Ag2MnGeTe4 in I-42m, at 300 kelvin | r2SCAN+rVV10 | lattice thermal conductivity: 0.96 W/(m K) | isotopically pure lattice thermal conductivity: 0.96 W/(m K) | lattice thermal conductivity in 100 nm grains: 0.71 W/(m K) | lattice thermal diffusivity: 0.73 mm²/s | isochoric heat capacity: 1.30 MJ/(m³ K) | heat capacity weighted anharmonic linewidth percent of frequency: 4.7
Sr3BCNCl2 in Pnma, at 600 K | r2SCAN meta-GGA | lattice thermal conductivity: 0.91 W/(m K) | isotopically pure lattice thermal conductivity: 0.92 W/(m K) | lattice thermal conductivity in 100 nm grains: 0.88 W/(m K) | lattice thermal diffusivity: 0.51 mm²/s | isochoric heat capacity: 1.77 MJ/(m³ K) | heat capacity weighted anharmonic linewidth percent of frequency: 7.4
vanadium monosulfide in P63/mmc, at 300 kelvin | r2SCAN meta-GGA | lattice thermal conductivity: 23 W/(m K) | isotopically pure lattice thermal conductivity: 23 W/(m K) | lattice thermal conductivity in 100 nm grains: 12 W/(m K) | lattice thermal diffusivity: 9.7 mm²/s | isochoric heat capacity: 2.35 MJ/(m³ K) | heat capacity weighted anharmonic linewidth percent of frequency: 0.88
CuMg2V2O8 (copper magnesium vanadium oxide) in P21/c, at 300 kelvin | r2SCAN meta-GGA | lattice thermal conductivity: 6.9 W/(m K) | isotopically pure lattice thermal conductivity: 6.9 W/(m K) | lattice thermal conductivity in 100 nm grains: 4.4 W/(m K) | lattice thermal diffusivity: 2.5 mm²/s | isochoric heat capacity: 2.73 MJ/(m³ K) | heat capacity weighted anharmonic linewidth percent of frequency: 1.6
AgZnNi2F8 (silver zinc nickel fluoride) in C2/m, at 300 kelvin | r2SCAN+U | lattice thermal conductivity: 4.5 W/(m K) | isotopically pure lattice thermal conductivity: 4.5 W/(m K) | lattice thermal conductivity in 100 nm grains: 3.8 W/(m K) | lattice thermal diffusivity: 1.5 mm²/s | isochoric heat capacity: 2.96 MJ/(m³ K) | heat capacity weighted anharmonic linewidth percent of frequency: 3.4
Au2Ga2Se3S in C2, at 300 kelvin | r2SCAN meta-GGA | lattice thermal conductivity (a): 0.94 W/(m K) | lattice thermal conductivity (b): 0.94 W/(m K) | lattice thermal conductivity (c): 0.58 W/(m K)
Cd2SnSiAs4 in I-42m, at 300 kelvin | r2SCAN+rVV10 | lattice thermal conductivity (a): 6.4 W/(m K) | lattice thermal conductivity (b): 6.4 W/(m K) | lattice thermal conductivity (c): 4.3 W/(m K)
Li2CdSiO4 in Pnma, at 600 K | r2SCAN meta-GGA | lattice thermal conductivity: 3.0 W/(m K) | isotopically pure lattice thermal conductivity: 3.1 W/(m K) | lattice thermal conductivity in 100 nm grains: 2.4 W/(m K) | lattice thermal diffusivity: 0.91 mm²/s | isochoric heat capacity: 3.36 MJ/(m³ K) | heat capacity weighted anharmonic linewidth percent of frequency: 4.4
La6TeO12 in R-3, at 600 kelvin | r2SCAN meta-GGA | lattice thermal conductivity: 2.4 W/(m K) | isotopically pure lattice thermal conductivity: 2.4 W/(m K) | lattice thermal conductivity in 100 nm grains: 1.9 W/(m K) | lattice thermal diffusivity: 1.0 mm²/s | isochoric heat capacity: 2.43 MJ/(m³ K) | heat capacity weighted anharmonic linewidth percent of frequency: 4.5
IrTe6Cl3 in R-3c, at 300 kelvin | r2SCAN+rVV10 | lattice thermal conductivity: 1.5 W/(m K) | isotopically pure lattice thermal conductivity: 1.5 W/(m K) | lattice thermal conductivity in 100 nm grains: 1.2 W/(m K) | lattice thermal diffusivity: 1.1 mm²/s | isochoric heat capacity: 1.37 MJ/(m³ K) | heat capacity weighted anharmonic linewidth percent of frequency: 2.7
Sr6CaSn(BO3)6 in R-3, at 300 K | r2SCAN meta-GGA | lattice thermal conductivity (a): 1.6 W/(m K) | lattice thermal conductivity (b): 1.6 W/(m K) | lattice thermal conductivity (c): 1.9 W/(m K)
MnGa2Se4 in I-42m, at 300 K | r2SCAN meta-GGA | lattice thermal conductivity (a): 10 W/(m K) | lattice thermal conductivity (b): 10 W/(m K) | lattice thermal conductivity (c): 5.9 W/(m K)
Mg2(SeO3)F2 in Pnma, at 300 kelvin | r2SCAN meta-GGA | lattice thermal conductivity (a): 5.8 W/(m K) | lattice thermal conductivity (b): 8.3 W/(m K) | lattice thermal conductivity (c): 5.7 W/(m K)
SrGeF in R-3m, at 600 K | r2SCAN meta-GGA | lattice thermal conductivity (a): 3.3 W/(m K) | lattice thermal conductivity (b): 3.3 W/(m K) | lattice thermal conductivity (c): 3.1 W/(m K)
LiNi(SO4)F in P-1, at 300 K | r2SCAN+U | lattice thermal conductivity (a): 3.0 W/(m K) | lattice thermal conductivity (b): 3.5 W/(m K) | lattice thermal conductivity (c): 3.0 W/(m K)
BaCa4Co2N4 in P4/ncc, at 300 K | r2SCAN meta-GGA | lattice thermal conductivity (a): 3.3 W/(m K) | lattice thermal conductivity (b): 3.3 W/(m K) | lattice thermal conductivity (c): 5.4 W/(m K)
Nd2Fe2O3Se2 in I4/mmm, at 600 kelvin | r2SCAN meta-GGA | lattice thermal conductivity: 2.0 W/(m K) | isotopically pure lattice thermal conductivity: 2.0 W/(m K) | lattice thermal conductivity in 100 nm grains: 1.8 W/(m K) | lattice thermal diffusivity: 0.83 mm²/s | isochoric heat capacity: 2.38 MJ/(m³ K) | heat capacity weighted anharmonic linewidth percent of frequency: 6.6
CrIrF6 (chromium iridium fluoride) in R-3, at 300 kelvin | r2SCAN+U | lattice thermal conductivity: 17 W/(m K) | isotopically pure lattice thermal conductivity: 17 W/(m K) | lattice thermal conductivity in 100 nm grains: 11 W/(m K) | lattice thermal diffusivity: 6.2 mm²/s | isochoric heat capacity: 2.79 MJ/(m³ K) | heat capacity weighted anharmonic linewidth percent of frequency: 1.8
dmitryivanovite (monocalcium aluminate), at 600 kelvin | r2SCAN meta-GGA | lattice thermal conductivity: 2.0 W/(m K) | isotopically pure lattice thermal conductivity: 2.0 W/(m K) | lattice thermal conductivity in 100 nm grains: 1.9 W/(m K) | lattice thermal diffusivity: 0.67 mm²/s | isochoric heat capacity: 2.96 MJ/(m³ K) | heat capacity weighted anharmonic linewidth percent of frequency: 4.5
GaAl7N8 (gallium aluminum nitride) in Cm, at 600 kelvin | r2SCAN meta-GGA | lattice thermal conductivity: 55 W/(m K) | isotopically pure lattice thermal conductivity: 55 W/(m K) | lattice thermal conductivity in 100 nm grains: 24 W/(m K) | lattice thermal diffusivity: 16 mm²/s | isochoric heat capacity: 3.42 MJ/(m³ K) | heat capacity weighted anharmonic linewidth percent of frequency: 0.56
ScGe in Cmcm, at 600 K | r2SCAN meta-GGA (remark: metallic, and in good metals electrons carry most of the heat; by r2SCAN, their part is 34 W/(m K) at 300 K; the lattice part leaves out scattering by electrons, so may be too high) | lattice thermal conductivity (a): 9.1 W/(m K) | lattice thermal conductivity (b): 5.5 W/(m K) | lattice thermal conductivity (c): 9.2 W/(m K)
HgCdTe2 (mercury cadmium telluride) in P3m1, at 300 kelvin | r2SCAN+rVV10 | lattice thermal conductivity (a): 0.95 W/(m K) | lattice thermal conductivity (b): 0.95 W/(m K) | lattice thermal conductivity (c): 0.91 W/(m K)
ScSe2 (scandium selenide) in C2/m, at 300 kelvin | r2SCAN meta-GGA | lattice thermal conductivity: 5.8 W/(m K) | isotopically pure lattice thermal conductivity: 5.9 W/(m K) | lattice thermal conductivity in 100 nm grains: 3.9 W/(m K) | lattice thermal diffusivity: 3.6 mm²/s | isochoric heat capacity: 1.60 MJ/(m³ K) | heat capacity weighted anharmonic linewidth percent of frequency: 1.5
lithium oxide in P42/mnm, at 300 kelvin | r2SCAN meta-GGA | lattice thermal conductivity: 21 W/(m K) | isotopically pure lattice thermal conductivity: 21 W/(m K) | lattice thermal conductivity in 100 nm grains: 17 W/(m K) | lattice thermal diffusivity: 6.6 mm²/s | isochoric heat capacity: 3.11 MJ/(m³ K) | heat capacity weighted anharmonic linewidth percent of frequency: 1.7